LaFeCoB2 (No. 119) was studied in r²SCAN, where its average Bader charge of La equals 1.54 e, its average Bader charge of Fe equals -0.01 e, its average Bader charge of Co equals -0.19 e and its average Bader charge of B equals -0.67 e. ThPS (No. 129) was studied in r²SCAN, where its average Bader charge of Th equals 2.14 e, its average Bader charge of P equals -0.84 e and its average Bader charge of S equals -1.30 e. Co3RuSb8 (No. 10) was studied in r²SCAN, where its average Bader charge of Co equals -0.19 e, its average Bader charge of Ru equals -0.41 e and its average Bader charge of Sb equals 0.12 e. MgFePd2 (No. 123) was studied in r²SCAN, where its average Bader charge of Mg equals 1.57 e, its average Bader charge of Fe equals 0.71 e and its average Bader charge of Pd equals -1.14 e. LaZrSe3 (No. 63) was studied in r2SCAN+rVV10, where its average Bader charge of La equals 1.77 e, its average Bader charge of Zr equals 1.87 e and its average Bader charge of Se equals -1.21 e. Within r2SCAN+rVV10, La2Sb5 (No. 11) is found to have an average Bader charge of La of 1.52 e and an average Bader charge of Sb of -0.61 e. Ca3RhGa3 (No. 12) was studied in r²SCAN, where its average Bader charge of Ca equals 1.34 e, its average Bader charge of Rh equals -1.24 e and its average Bader charge of Ga equals -0.93 e. Within r²SCAN, Y2ScPt3Si4 (No. 115) is found to have an average Bader charge of Y of 1.78 e, an average Bader charge of Sc of 1.54 e, an average Bader charge of Pt of -2.12 e and an average Bader charge of Si of 0.31 e.